DFT results

| Formula | Case | Functional | Result |
|---|---|---|---|
| neutral La atom interacting with a neutral Tl atom in vacuum | lowest-energy electronic state found | scalar-relativistic r2SCAN | E(next) − E(lowest) for the electron configurations found at R = 1.3 Å 0.99 eV; E(next) − E(lowest) for the electron configurations found at R = 1.4 Å 0.77 eV; E(next) − E(lowest) for the electron configurations found at R = 1.5 Å 0.55 eV; E(next) − E(lowest) for the electron configurations found at R = 1.6 Å 0.41 eV; E(next) − E(lowest) for the electron configurations found at R = 1.8 Å 0.33 eV; E(next) − E(lowest) for the electron configurations found at R = 2 Å 0.19 eV |
| neutral P atom interacting with a neutral K atom in vacuum | lowest-energy electronic state found | scalar-relativistic r2SCAN | E(next) − E(lowest) for the electron configurations found at R = 0.15 Å 0.35 eV; E(next) − E(lowest) for the electron configurations found at R = 0.2 Å 0.38 eV; E(next) − E(lowest) for the electron configurations found at R = 0.25 Å 0.62 eV; E(next) − E(lowest) for the electron configurations found at R = 0.3 Å 0.30 eV; E(next) − E(lowest) for the electron configurations found at R = 0.7 Å 0.02 eV; E(next) − E(lowest) for the electron configurations found at R = 0.9 Å 0.41 eV |